orthorhombic La2O4SeSi (Pbcm, #57), free holes by HSE06 + SOC -> Seebeck coefficient S at T = 600 K and doping concentration 1e+18 cm⁻³ 707 μV K⁻¹, Seebeck coefficient S at T = 600 K and doping concentration 1e+19 cm⁻³ 508 μV K⁻¹, Seebeck coefficient S at T = 600 K and doping concentration 1e+20 cm⁻³ 310 μV K⁻¹, Seebeck coefficient S at T = 600 K and doping concentration 1e+21 cm⁻³ 114 μV K⁻¹